HSE06 with spin-orbit coupling run on Ca3AlSbO7 (space group I4mm) finished: valley splitting energy at the top of the valence band with the HSE06 hybrid functional = 0.000 meV
DFT-r2SCAN run on O8SnZr3 (space group No. 1), (001) slab finished: specific surface energy = 1.4 J/m²